DFT results

With HSE06 hybrid DFT, we obtain for self-localized holes in the peroxide configuration (q = +2) in an amorphous Ga-Zn-O network with 1 Ga to every 5 Zn (remark: a learned potential made the glass; not checked against measurements, and a related check on crystals missed) a standard deviation over sites at the top of the valence band of the transition level (+2/0) of 0.13 eV and a standard deviation over sites at the top of the valence band of the transition level above valence band (+2/0) of 0.12 eV.